First-principles data

- ordered In$_{0.8}$Al$_{0.2}$P (R3m, rhombohedral), uniaxial strain ε = +2% along [0001]: r2SCAN+rVV10 conduction-band effective mass 0.10 m0
- AuCu7O4 (P2/m): r2SCAN+rVV10 conduction-band effective mass 1.28 m0